DFT results

clean Co(0001) surface, aniline adsorbed, 0.84 nm² of surface per supercell
functional: r2SCAN+rVV10
shortest distance from the molecule's C to the surface's Co: 2.02 Å
shortest distance from the molecule's N to the surface's Co: 2.14 Å
elongation of the molecule's most stretched C-C bond on adsorption: 4 %
net Bader charge of the adsorbed molecule: -0.48 e